DFT results

[transition-state theory on optB88-vdW//r2SCAN+rVV10] dried amorphous SiO2, with strained, exposed Si and 1.4 free OH per nm², reaction O-H* + RuO4 → O-RuO3(OH)*, 1.45 nm² cell, gas at 10 Pa (remark: r2SCAN+rVV10 missed its lab check on sticking probabilities; one patch of a glass that a learned potential made; the product can fall back, so it assumes a further step that takes 1 s; the slab has a lower form; with estimated vibrations): log₁₀ of the net reaction rate per surface site (s⁻¹) at 150 °C, side reactions ignored = -18.3, log₁₀ of the net reaction rate per surface site (s⁻¹) at 250 °C, side reactions ignored = -17.3, log₁₀ of the net reaction rate per surface site (s⁻¹) at 350 °C, side reactions ignored = -16.6, log₁₀ of the net reaction rate per surface site (s⁻¹) at 450 °C, side reactions ignored = -16.1